crystal, symmetry, case, theory, remark, result
rutile (titania), -, Rh at the Ti position, HSE06 hybrid DFT, this charge state isn't settled, "nearest-neighbour distance dNN of Rh (neighbour: O), charge -3 1.99 Å; displacement of Rh from the lattice site in charge state -3 0.00 Å"
monoclinic ZrO2, P21/c, Rh on Zr's site, HSE06 hybrid DFT, this charge state isn't settled, "nearest-neighbour distance dNN of Rh (neighbour: O), charge -5 1.95 Å; displacement of Rh from the lattice site in charge state -5 1.35 Å"
lead zirconate titanate 50/50, R3m, Rh at the Zr position, r2SCAN meta-GGA, -, "nearest-neighbour distance dNN of Rh (neighbour: O), charge +2 1.88 Å; displacement of Rh from the lattice site in charge state +2 0.19 Å; nearest-neighbour distance dNN of Rh (neighbour: O), charge +1 1.86 Å; displacement of Rh from the lattice site in charge state +1 0.19 Å; nearest-neighbour distance dNN of Rh (neighbour: O), charge 0 1.93 Å; displacement of Rh from the lattice site in charge state 0 0.19 Å"